Simulation summary

ordered Hf₀.₅Ti₀.₅O₂ (space group Pmn2₁), (100) facet, 3.9 Å thick by PBEsol (remark: doubtful: it includes the strain energy of another functional's geometry) -> E_surf 0.49 J m-2